When the reaction Mn(PMe3)2* + 2 Cl* → Mn vacancy + MnCl2(PMe3)2(g) at a top Mn atom (originally bonded to 5 Cl) on MnCl2(10-14) (1.58 nm² cell) is calculated with HSE06-D3(BJ)//r2SCAN+rVV10 (remark: not checked against measurements; a state may be metastable), the E$_{des}$ of the etch product is 2.80 eV. When the reaction Hf(CO)* + 4 Cl* → Hf vacancy + HfCl4(CO)(g) at a top Hf atom (originally bonded to 4 O and 3 Cl) on chlorine-terminated m-HfO$_{2}$($\bar{1}$11) with a Cl surface density of 9.2 nm⁻² (1.31 nm² surface cell) is calculated with rev-vdW-DF2//r2SCAN+rVV10 (remark: not checked against measurements; includes the strain of a crowded layer; may include a rearrangement of the surface), the E$_{des}$ of the etch product is 1.41 eV. We ran ωB97M-V//r2SCAN+rVV10 on the reaction HfI2* + 2 F* → Hf vacancy + HfF2I2(g) at a top Hf atom (originally bonded to 6 F) on HfF$_{4}$(100) (1.52 nm² surface cell) (remark: not checked against measurements; a state may be metastable) and found that its E$_{des}$ of the etch product is 3.57 eV. We ran rev-vdW-DF2//r2SCAN+rVV10 on the reaction Al(PMe3)2* + 3 F* → Al vacancy + AlF3(PMe3)2(g) at a top Al atom (originally bonded to 4 F and 2 O) on non-crystalline AlOF (rebuilt surface, 1.39 nm² simulation cell) (remark: not checked against measurements; a state may be metastable; one site of one small amorphous model) and found that its E$_{des}$ of the etch product is 3.36 eV. We ran ωB97M-V//r2SCAN+rVV10 on the reaction HfCl* + 3 F* → HfF3Cl(g) at the added Hf atom (originally bonded to 6 F) on HfF$_{4}$(100) with an extra HfF$_{4}$ formula unit (1.52 nm² surface cell) (remark: not checked against measurements) and found that its E$_{des}$ of the etch product is 2.10 eV. When the reaction Ca(acac)2* + 2 H* (on O) → Ca vacancy holding 2 H + Ca(acac)2(g) at a top Ca atom (originally bonded to 5 O) on bare CaO(100) surface (1.37 nm² surface cell) is calculated with rev-vdW-DF2//r2SCAN+rVV10 (remark: not checked against measurements), the E$_{des}$ of the etch product is 3.35 eV. When the reaction Al(acac)2* + F* → Al vacancy + AlF(acac)2(g) at a top Al atom (originally bonded to 5 F) on 5-coordinate surface site on α-AlF$_{3}$(01$\bar{1}$2) (1.92 nm² surface cell) is calculated with RPBE//r2SCAN+rVV10 (remark: not checked against measurements; a state may be metastable), the E$_{des}$ of the etch product is 1.00 eV. When the reaction AlBr2* + F* → Al vacancy + AlFBr2(g) at a top Al atom (originally bonded to 3 O and 3 F) on fluorinated α-Al2O3(0001), with 15.3 F per nm² (1.37 nm² cell) is calculated with RPBE//r2SCAN+rVV10 (remark: not checked against measurements; a state may be metastable), the E$_{des}$ of the etch product is -0.79 eV.